Simulation summary

Within ωB97M-V/C-PCM//B3LYP-D4, the aqueous cleavage of the Si-O bond of SiF3-OSi(NH2)3 (a cluster model of silicon oxynitride) by OH⁻ (3 further explicit waters, etchant at 1 mol/L, associative path) (remark: this method missed its lab check; no saddle was found, so a constrained structure stands in for it) is found to have a Gibbs energy of the first transition state relative to the separated reactants (Si-O forms, 25 °C) of 41.4 kJ/mol. HfO₂:La,Nb (6.25 and 6.25 cat%, respectively) in the monoclinic P21/c phase (clamped to the polar phase's (001) plane at 0% biaxial strain, in its own lowest orientation, one quasi-random Hf28La2Nb2O64 cell) was studied in r2SCAN meta-GGA (remark: not checked against measurements), where its calculated band gap (counting any defect levels) equals 3.45 eV. Within RPBE on r2SCAN geometries, Al migration by the vacancy mechanism in NbN [P-6m2] (on N's site, paired with a vacancy of N) (remark: the same calculation in r2SCAN missed its lab check; an upper bound) is found to have an activation energy of diffusion at a fixed vacancy concentration of 2.54 eV. Within PBEsol ΔSCF on r2SCAN+rVV10 geometries, an N atom (in C2H9N2Si; bonded to 2 C and Si) of the adsorbed product of the step N-SiH(NMe2)2* + NH3 → N-SiH(NH2)(NMe2)* + HNMe2 (earlier: SiH(NMe2)3 binds at N-H and loses NMe2 as HNMe2) on β-Si₃N₄ (0001) with surface densities of 6.0 nm⁻² for NH₂ and 6.0 nm⁻² for NH (coverage 0.67 per nm²) (remark: its lab check passed, but had no case like this; the product may have lower forms) is found to have a core-level N 1s binding energy (from the vacuum level of the adsorbate-free surface, calibrated to one measured line) of 402.74 eV and a core-level N 1s binding-energy shift (relative to the substrate's own line) of 2.19 eV. Within HSE06 on r2SCAN geometries, an O atom (bonded to 3 In; 1.87 Å from the defect) at interstitial H (charge -1; as a hydroxyl; nearest metals Ga at 2.3 Å, In at 2.4 Å, In at 2.6 Å, Zn at 2.7 Å and In at 2.7 Å) in amorphous 4:1:1 indium-gallium-zinc oxide (remark: such values missed their lab check; a learned potential made the glass; metals trap two of the electrons, and in HSE06 such forms are almost never as stable as charge +1) is found to have a quadrupole coupling C_Q of ¹⁷O of 3.83 MHz. the nitrogen–aluminum neutral-atom pair in isolation (lowest electronic state found) was studied in scalar-relativistic r2SCAN, where its highest occupied orbital energy (0.7 Å apart) equals -5.70 eV, its highest occupied orbital energy (0.8 Å apart) equals -5.80 eV, its highest occupied orbital energy (0.9 Å apart) equals -5.96 eV, its highest occupied orbital energy (1 Å apart) equals -6.24 eV, its highest occupied orbital energy (1.1 Å apart) equals -6.71 eV and its highest occupied orbital energy (1.2 Å apart) equals -6.89 eV. Within HSE06 hybrid DFT, the N-vacancy pair (N_C–V_Si) in 4H-SiC [P6₃mc, #186] (in its lowest form at each charge) (remark: not checked against measurements) is found to have a transition level above the valence band top at a hydrostatic volume change of -1.5% (-1/-2) of 2.351 eV, a transition level above the valence band top at a hydrostatic volume change of +1.5% (-1/-2) of 2.307 eV, a transition level above the valence band top at -2% biaxial strain in the (001) plane (-1/-2) of 2.235 eV, a transition level above the valence band top at +2% biaxial strain in the (001) plane (-1/-2) of 2.219 eV, a transition level above the valence band top at -1% strain under uniaxial stress along [100] in the most favourable orientation (-1/-2) of 2.259 eV and a transition level above the valence band top at +1% strain under uniaxial stress along [100] in the most favourable orientation (-1/-2) of 2.285 eV. Within transition-state theory on rev-vdW-DF2//r2SCAN+rVV10, the reaction [C6H6N]* + Hf(OtBu)4 → OtBu* + [C6H6N]Hf(OtBu)3 (Hf(OtBu)4 = tetrakis(tert-butoxo)hafnium) at a full inhibitor layer of aniline (bound by aniline → C6H6N* + ½ H2; 5.4 per nm²), less one molecule per cell, on Cu(111) (clean surface) (1.48 nm² cell, gas at 10 Pa) (remark: not checked against measurements; a higher saddle may lie on the way; a surface atom is drawn up, over an unknown barrier; an inhibitor lifts off the surface, over an unknown barrier; an unconfirmed saddle; with estimated vibrations) is found to have a log10 of the rate constant of the reaction from the adsorbed state in s⁻¹ (250 °C) of -12.7. the F_O substitution in the W(110)/amorphous SiO₂/W(110) sandwich containing 1.8 extra O per nm² (3.0 Å from the electrode's outer plane at interface 1, at a site bonded to 1 Si + 2 W, 8.8×10¹³ per cm²) was studied in HSE06 hybrid DFT (remark: one site in one model; the defect moves or rebonds away from this site), where its number of Bader electrons that the electrode gains from the defect equals 0.59 and its Bader charge of the F atom equals -0.89 e. O-vacancy defect near the interface of an amorphous Al₂O₃ film on amorphous InGaZn₄O₇ (2.6 Å into the amorphous InGaZn4O7 from interface 2, total charge +2, reaction: H in the O vacancy + H on a nearby anion → the vacancy + H2) was studied in r2SCAN + harmonic transition-state theory (remark: one path at one site in one model; the reactants have a lower arrangement; only H's modes are counted; no tunnelling; not checked against measurements), where its kinetic isotope effect on the forward rate, hydrogen over deuterium (at 125 °C) equals 3.1 and its kinetic isotope effect on the forward rate, hydrogen over deuterium (at 400 °C) equals 2.2. a rearranged form of bare C54-TiSi2(001), after adsorbing 7.7 H per nm² (1.57 nm² cell) was studied in rev-vdW-DF2//r2SCAN+rVV10 (remark: a rebuilt layer, which a real surface needn't reach), where its work function equals 4.32 eV and its change in work function from the unmodified surface equals -0.26 eV. Within r2SCAN-D4//ωB97X-D3(BJ), gaseous RhOBr (name: bromooxorhodium) (remark: the singlet is spin-contaminated, so the true gap is probably about twice this) is found to have an electronic energy of the singlet relative to the triplet of 0.21 eV. Within HSE06 on r2SCAN geometries, an O atom (bonded to 2 In, 1 Ga and 1 Zn; 2.69 Å from the defect) at interstitial H (charge -1; as a hydroxyl; nearest metals Zn at 2.4 Å, In at 2.7 Å, Ga at 2.7 Å, Zn at 2.7 Å and In at 2.8 Å) in amorphous 1:3:2 indium-gallium-zinc oxide (remark: such values missed their lab check; a learned potential made the glass; metals trap two of the electrons, and in HSE06 such forms are almost never as stable as charge +1; includes a lasting rearrangement of the glass; the sign means little, as η is near 1) is found to have a quadrupole coupling C_Q of ¹⁷O of 3.23 MHz. Within harmonic transition-state theory on r2SCAN+rVV10//rev-vdW-DF2, the reaction Me-amd* → CH3NC(CH3)NCH2* + H* on Ru(10-11) (Me-amd: N,N'-dimethylacetamidinate) (remark: the same calculation in rev-vdW-DF2 missed its lab check on barriers) is found to have a log10 of the forward rate constant in s⁻¹ (200 °C) of 7.1, a log10 of the forward rate constant in s⁻¹ (300 °C) of 8.1, a log10 of the forward rate constant in s⁻¹ (400 °C) of 8.8 and a log10 of the backward rate constant in s⁻¹ (300 °C, per site at unit coverages) of 2.6. Within HSE06 on r2SCAN+rVV10 geometries, zincblende AlN with 20.8% Sc cation substitution (stress-free, one quasi-random Al38Sc10N48 cell) (remark: not checked against measurements) is found to have a highest filled level relative to the wurtzite phase's (aligned at the anions) of -0.15 eV and a lowest empty level relative to the wurtzite phase's (aligned at the anions) of -0.96 eV. The etch step HBr(g) → Br (on 2 Mo) + H (on 1 N) (HBr splitting its H-Br bond, starting over Mo and N) on adsorbate-free β-Mo₂N(001) (1.44 nm² cell) was studied in rev-vdW-DF2//r2SCAN+rVV10 (remark: not checked against measurements; its electronic state is in doubt; r2SCAN+rVV10's magnetism here may be an artefact; the surface is metastable, as it has a lower form), where its adsorption energy before reaction (negative if bound) equals -0.43 eV and its reaction energy (from the separated reactants to the product) equals -1.77 eV.